DFT results

With r²SCAN+rVV10, we obtain for orthorhombic Pa₂Se₄Cl (space group Ima2) a net spin moment of 0.14 μ_B/atom.

With r²SCAN+rVV10, we obtain for Ti2AsSe2 (space group R-3m) an electric field gradient (EFG) V_zz at titanium nuclei of -1.02 ×10²¹ V/m², a (V_xx − V_yy)/V_zz at the Ti site of 0.00, a Ti quadrupolar coupling magnitude of 6.11 MHz, a highest NQR transition frequency for Ti of 1.31 MHz, an electric field gradient (EFG) V_zz at arsenic nuclei of -3.06 ×10²¹ V/m² and a (V_xx − V_yy)/V_zz at the As site of 0.00.